{"formula": "AlBa3HO4", "sg": "Pnma", "xc": "r²SCAN+rVV10", "energy of formation [eV/atom]": -2.8}
{"formula": "(0001)-oriented Sn3Y5 surface", "sg": "P6_3/mcm", "xc": "r2SCAN", "surface energy [J/m2]": 1.0}